With rev-vdW-DF2, we obtain for the band of the antisymmetric C-H stretch of CH3 bonded to Si (6 modes per cell) at the reacting site before the step O-SiMe3* + SiH2(NEt2)2 → O-SiH2(NEt2)* + SiMe3(NEt2) (earlier: SiMe3(NMe2) binds at O-H and loses NMe2 as HNMe2) on hydroxylated α-cristobalite SiO₂(101) (single silanols, 4.9 OH/nm²) (1.6 nm² per periodic cell) (remark: not checked against measurements) an infrared intensity per cell for polarization perpendicular to the surface of 14 km/mol.